{"compound": "delafossite YCuO2", "space_group": "#166", "system": "(10-10) slab, thickness t = 5.1 Å", "method": "LDA", "work function φ [eV]": 4.3}
{"compound": "tetragonal HfMnAu4", "space_group": "#123", "system": "(110) slab, thickness t = 9.8 Å", "method": "PBEsol", "work function φ [eV]": 4.7}
{"compound": "monoclinic WSnS2Se2", "space_group": "#8", "system": "freestanding sheet, 2-layer slab", "method": "LDA", "remark": "doubtful", "work function φ [eV]": 5.9}
{"compound": "orthorhombic CaMg5Cu2", "space_group": "#71", "system": "(010) slab, thickness t = 12.3 Å", "method": "r2SCAN-L", "work function φ [eV]": 3.4}
{"compound": "ZrTiSe2Te2", "system": "Br-for-Te substitution (Br_{Te}) (site 4 of 4) in a sheet, site fraction 1/12", "method": "HISS", "work function φ [eV]": 4.9}
{"compound": "hexagonal Mg3Y3IrPt2", "space_group": "#189", "system": "(10-10) slab, thickness t = 6.3 Å", "method": "LDA", "work function φ [eV]": 2.9}
{"compound": "orthorhombic TaCuGe", "space_group": "#62", "system": "(001) slab, thickness t = 7.4 Å", "method": "r2SCAN", "work function φ [eV]": 4.3}
{"compound": "monoclinic LaZrNbN3", "space_group": "#11", "system": "(100) slab, thickness t = 11.2 Å", "method": "PBEsol", "work function φ [eV]": 3.0}